Cd3 Ga2 Ge1 O8 (Cm, #8), neutral O vacancy defect (site 2 of 8), vs. pure elements, 28 atoms/cell
functional: DFT (LDA)
remark: doubtful: it includes the strain energy of another functional's geometry
energy of formation: 3.63 eV

Al2 Mo3 W3 (R32, #155), neutral Al-on-Mo antisite, vs. pure elements, 32 atoms/cell
functional: DFT-HSE06
remark: doubtful: it includes the strain energy of another functional's geometry
energy of formation: 1.10 eV

Ce1 H1 Ru1 Si1 (P4/nmm, #129), neutral Ce vacancy defect, vs. pure elements, 32 atoms/cell
functional: N12
remark: doubtful: it includes the strain energy of another functional's geometry
energy of formation: 5.11 eV

Bi1 Sb1 Sc2 Ti2 (I4mm, #107), neutral Sb-on-Ti antisite, vs. pure elements, 30 atoms/cell
functional: DFT-r2SCAN
energy of formation: 0.69 eV

Hf6InN (R-3), neutral In-on-Hf antisite, 32-atom cell, from the pure elements
functional: DFT-PBEsol
energy of formation: 0.73 eV

Al1 Ga2 N2 P1 (Imm2, #44), neutral Al-on-P antisite, vs. pure elements, 30 atoms/cell
functional: DFT-HSE06
energy of formation: 3.11 eV

Al8 Hf3 Sc1 (P3m1, #156), neutral Sc-on-Hf antisite (next to 12 Al, 3 Hf and 1 Sc), vs. pure elements, 36 atoms/cell
functional: DFT-PBEsol
energy of formation: 0.02 eV

Ga1 In2 Mg6 (P-62m, #189), neutral interstitial Ga, vs. pure elements, 27 atoms/cell
functional: DFT-HSE06
remark: doubtful: it includes the strain energy of another functional's geometry
energy of formation: 1.64 eV

Ti3S5Te (P3m1), neutral Ti vacancy (site 3 of 3), 36-atom cell, from the pure elements
functional: HSE06+D3(BJ)
remark: doubtful: it includes the strain energy of another functional's geometry
energy of formation: 4.73 eV

Hf1 Ru3 Sc2 (P-3m1, #164), neutral Ru-on-Hf antisite, vs. pure elements, 36 atoms/cell
functional: PET-MAD-S 1.6 (machine-learned potential)
energy of formation: 2.60 eV

Al6 B1 P7 (R3m, #160), neutral P vacancy defect (site 4 of 7), vs. pure elements, 56 atoms/cell
functional: SCAN+rVV10
remark: doubtful: it includes the strain energy of another functional's geometry
energy of formation: 4.46 eV

Zn6S3Se2Te (C222), neutral Se vacancy, 24-atom cell, from the pure elements
functional: WC
remark: doubtful: it includes the strain energy of another functional's geometry
energy of formation: 3.63 eV